Computed values

crystal  system  theory  remark  ΔE_B(O 1s, initial state) with respect to the pristine-film O average [eV]  O 1s binding energy shift in the initial-state approximation, relative to the same atom without the defect [eV]
a-InGaZnO4 model prepared by cooling at 270 K/ps  O atom (bonded to 3 In; 2.87 Å from the defect) at an O vacancy holding one H (charge +1; as H on metal; the missing O was bonded to 1 In, 1 Ga and 2 Zn; nearest metals Ga at 1.9 Å, Zn at 2.4 Å, Zn at 2.5 Å, In at 2.8 Å and Ga at 3.3 Å)  DFT-r2SCAN  not checked against measurements; a learned potential made the glass; without the cell's charged background, about 0.2 eV higher per unit of positive charge; with the core hole its sign may differ  -0.43  0.20